Computed values

| Compound | Space group | System | experiment | Method | Result |
|---|---|---|---|---|---|
| trigonal Sc₂LaNO₂ | No. 164 | - | - | HSE06 | volume 12.8 Å³/atom |
| orthorhombic HOF | No. 19 | - | - | DD-RSH-CAM | computed band gap 12.09 eV |
| hexagonal W₂N | No. 194 | +0.8% isotropic strain within the (0001) plane | unstrained W2N (cubic, Fm-3m): density = 17.7 g/cm³ | r2SCAN | lattice constant a 2.875 Å; lattice constant c 10.27 Å; density 17.24 g/cm³; mean distance to the nearest neighbour 2.186 Å; shortest distance from N to its first shell of neighbours 2.186 Å; longest distance from N to its first shell of neighbours 2.186 Å |
| TaVGe | P4/nmm | - | - | r2SCAN | density of states within about 0.2 eV of the Fermi level 0.559 states/eV per atom; Drude plasma energy (mean over directions) 4.023 eV; Drude plasma energy (in the basal plane) 4.065 eV; Drude plasma energy (along c) 3.936 eV; resistivity times mean free path, ρλ (mean over directions) 13.61 10⁻¹⁶ Ω m²; resistivity times mean free path, ρλ (in the basal plane) 13.38 10⁻¹⁶ Ω m² |